First-principles data

Task: estimate the RPBE//r2SCAN+rVV10 result for the reaction Cu(NH3)2* + Br* → Cu vacancy + CuBr(NH3)2(g) at a top Cu atom (originally bonded to 3 Br) on CuBr(110) (1.78 nm² cell) (remark: not checked against measurements; a state is an ion pair, not a neutral adsorbed molecule; the whole slab distorted, so it may not be the real surface).
Answer: desorption energy of the etching product 0.87 eV

Task: estimate the RPBE//r2SCAN+rVV10 result for the reaction Cu(HCOO)* → Cu vacancy + Cu(HCOO)(g) at a top Cu atom (originally bonded to 3 Cl) on (110) surface of CuCl (1.60 nm² cell) (remark: not checked against measurements; the whole slab distorted, so it may not be the real surface).
Answer: desorption energy of the etching product 1.34 eV

Task: estimate the RPBE//r2SCAN+rVV10 result for the reaction Zr* + 4 F* → Zr vacancy + ZrF4(g) at a top Zr atom (originally bonded to 6 F; already out on the surface, 6.4 Å from its lattice site) on fluorinated (-111) facet of m-ZrO2 carrying 18.0 F per square nanometre (in a rebuilt form of the surface, 1.33 nm² cell) (remark: not checked against measurements; the surface has many rebuilt forms, and lower ones may exist; the surface is metastable, as it has a lower form).
Answer: desorption energy of the etching product 0.90 eV

Q: What does HSE06-D3(BJ)//r2SCAN+rVV10 give for the reaction Sr(NH2)2* → Sr vacancy + Sr(NH2)2(g) at a top Sr atom (originally bonded to 7 F) on (111) surface of SrF2 (1.29 nm² cell) (remark: not checked against measurements)?
A: The desorption energy of the etching product is 6.07 eV.

Q: What does RPBE//r2SCAN+rVV10 give for the reaction Zr(dmae)* + 3 F* → ZrF3(dmae)(g) (dmae = 2-dimethylaminoethoxide) at the added Zr atom (originally bonded to 6 F) on β-phase ZrF4(100) with a single added ZrF4 unit (1.54 nm² cell) (remark: not checked against measurements)?
A: The desorption energy of the etching product is 0.36 eV.

Task: estimate the HSE06-D3(BJ)//r2SCAN+rVV10 result for the reaction Sn(C2H5)2* + 2 F* → Sn vacancy + SnF2(C2H5)2(g) at a top Sn atom (originally bonded to 5 O and 1 F) on fluorinated rutile SnO2(110), with 9.3 F per nm² (1.29 nm² cell) (remark: not checked against measurements; a state may be metastable; sensitive to the slab's thickness).
Answer: desorption energy of the etching product 3.04 eV

Q: What does rev-vdW-DF2//r2SCAN+rVV10 give for the reaction Al(OH)3* → Al(OH)3(g) at the added Al atom (originally bonded to 5 F) on α-AlF3(01-12) with one added AlF3 unit (1.92 nm² cell) (remark: not checked against measurements; a state is an ion pair, not a neutral adsorbed molecule)?
A: The desorption energy of the etching product is 4.10 eV.

Task: estimate the rev-vdW-DF2//r2SCAN+rVV10 result for the reaction Ni(CO)2* → Ni(CO)2(g) at the added Ni atom (originally bonded to 3 Ni) on Ni(111) with an adatom (1.30 nm² cell) (remark: not checked against measurements).
Answer: desorption energy of the etching product 2.81 eV

Task: estimate the RPBE//r2SCAN+rVV10 result for the reaction CoCl2(PMe3)2* + 2 H* (on O) → Co vacancy holding 2 H + CoCl2(PMe3)2(g) at a top Co atom (originally bonded to 5 O) on clean CoO(100) surface (1.42 nm² cell) (remark: not checked against measurements; a structure isn't fully relaxed; another spin state is close in energy).
Answer: desorption energy of the etching product -0.12 eV

Q: What does r2SCAN+rVV10 give for the reaction Hf(Me2amd)3* + F* → Hf vacancy + HfF(Me2amd)3(g) (Me2amd = N,N'-dimethylacetamidinate) at a top Hf atom (originally bonded to 6 F) on amorphous HfF4 model (1.39 nm² cell) (remark: not checked against measurements; a state may be metastable; one site of one small amorphous model)?
A: The desorption energy of the etching product is 3.05 eV.

Task: estimate the RPBE//r2SCAN+rVV10 result for the reaction Ni(THF)* + 2 Cl* → NiCl2(THF)(g) at the added Ni atom (originally bonded to 4 Cl) on NiCl2(10-14) slab with one more NiCl2 unit (1.44 nm² cell) (remark: not checked against measurements).
Answer: desorption energy of the etching product 0.12 eV

Task: estimate the rev-vdW-DF2//r2SCAN+rVV10 result for the reaction Sc(NMe2)3* → Sc vacancy + Sc(NMe2)3(g) at a top Sc atom (originally bonded to 5 F) on ScF3(100), fivefold site (1.62 nm² cell) (remark: not checked against measurements; a state may be metastable; includes a rearrangement of the surface; the vacancy's form may be peculiar to r2SCAN+rVV10).
Answer: desorption energy of the etching product 4.76 eV

Task: estimate the rev-vdW-DF2//r2SCAN+rVV10 result for the reaction Mn(CH3COO)* + Cl* → Mn vacancy + MnCl(CH3COO)(g) at a top Mn atom (originally bonded to 5 Cl) on (10-14) surface of MnCl2 (1.58 nm² cell) (remark: not checked against measurements).
Answer: desorption energy of the etching product 2.41 eV

Q: What does rev-vdW-DF2//r2SCAN+rVV10 give for the reaction Al(CH3CN)* + 3 F* → Al vacancy + AlF3(CH3CN)(g) at a top Al atom (originally bonded to 3 F and 3 O) on fluorinated α-Al2O3(0001), with 10.2 F per nm² (in a rebuilt form of the surface, 1.37 nm² cell) (remark: not checked against measurements; the surface has many rebuilt forms, and lower ones may exist)?
A: The desorption energy of the etching product is 4.64 eV.

Task: estimate the ωB97M-V//r2SCAN+rVV10 result for the reaction Hf(CH3COO)3* + Cl* → Hf vacancy + HfCl(CH3COO)3(g) at a top Hf atom (originally bonded to 4 O and 3 Cl) on chlorinated monoclinic HfO2(-111) surface at a Cl coverage of 9.2 nm⁻² (1.31 nm² cell) (remark: not checked against measurements; includes the strain of a crowded layer; may include a rearrangement of the surface).
Answer: desorption energy of the etching product 3.80 eV

Q: What does rev-vdW-DF2//r2SCAN+rVV10 give for the reaction Pb(CH3)2* → Pb vacancy + Pb(CH3)2(g) at a top Pb atom (originally bonded to 7 F) on beta-PbF2 (111) (1.35 nm² cell) (remark: not checked against measurements; may include a rearrangement of the surface; the vacancy's form may be peculiar to r2SCAN+rVV10)?
A: The desorption energy of the etching product is 1.48 eV.